DFT results

uncovered (110) face of tantalum, N atom (in C6H18HfN3; bonded to 2 C and Hf) of the adsorbed product of the step Hf(NMe2)4 → Hf(NMe2)3* + NMe2*, adsorbed at an areal density of 0.81/nm²
functional: r2SCAN+rVV10
remark: the product may have lower forms
shortest bond length N-C: 1.44 Å
longest bond length N-C: 1.45 Å
bond length N-Hf: 2.03 Å
height above the adsorbate-free surface's top heavy atom: 4.0 Å

uncovered (111) face of aluminum, N atom (bonded to 2 C and Hf; one of 2 alike) of intact adsorbed Hf(NEtMe)4, adsorbed at an areal density of 0.69/nm²
functional: r2SCAN+rVV10
shortest bond length N-C: 1.45 Å
longest bond length N-C: 1.46 Å
bond length N-Hf: 2.02 Å
height above the adsorbate-free surface's top heavy atom: 4.0 Å

α-cristobalite SiO2(101) with 4.9 single silanols per nm², N atom (in C8H21N2Sn; bonded to 2 C and Sn; accepting an H bond from O; one of 2 alike) of the adsorbed product of the step O-H* + Sn(tBu)(NMe2)3 → O-Sn(tBu)(NMe2)2* + HNMe2, coverage 0.61 per nm²
functional: r2SCAN+rVV10
remark: the product may have lower forms
shortest bond length N-C: 1.46 Å
longest bond length N-C: 1.47 Å
bond length N-Sn: 2.06 Å
hydrogen-bond length from H to its acceptor (accepted from O): 1.89 Å
height above the adsorbate-free surface's top heavy atom: 1.7 Å

a-Si<sub>3</sub>N<sub>4</sub> carrying 4.3 F and 4.3 NH per square nanometre, N atom (bonded to 2 C and Hf; one of 3 alike) of intact adsorbed Hf(NMe2)4, adsorbed at an areal density of 0.86/nm²
functional: r2SCAN+rVV10
remark: one small patch, and a learned potential made the glass; the surface is metastable, as it has a lower form
shortest bond length N-C: 1.44 Å
longest bond length N-C: 1.46 Å
bond length N-Hf: 2.04 Å
height above the adsorbate-free surface's top heavy atom: 1.9 Å

H-terminated Si(100)-(2×1) (one H per dimer atom), N atom (in C8H18N2Ni; bonded to 2 C and Ni; one of 2 alike) of the adsorbed product of the step Si-H* + Ni(iPr-amd)2 → Si-Ni(iPr-amd)* + HiPr-amd (iPr-amd = N,N'-diisopropylacetamidinato), adsorbed at an areal density of 0.85/nm²
functional: r2SCAN+rVV10
remark: the product may have lower forms
shortest bond length N-C: 1.33 Å
longest bond length N-C: 1.45 Å
bond length N-Ni: 1.94 Å
height above the adsorbate-free surface's top heavy atom: 3.5 Å

hydroxylated monoclinic HfO<sub>2</sub>(001) surface (7.6 bridging OH/nm²), N atom (in C4H12HfN2; bonded to 2 C and Hf, and to Hf of the surface) of the adsorbed product of the step O-H* + O-Hf(NMe2)3* → (O)2Hf(NMe2)2* + HNMe2 (earlier: Hf(NMe2)4 binds at O-H and loses NMe2 as HNMe2), adsorbed at an areal density of 0.95/nm²
functional: r2SCAN+rVV10
remark: the product may have lower forms
shortest bond length N-C: 1.46 Å
longest bond length N-C: 1.47 Å
bond length N-Hf: 2.20 Å
bond length N-Hf (to the surface): 2.35 Å
height above the adsorbate-free surface's top heavy atom: 1.2 Å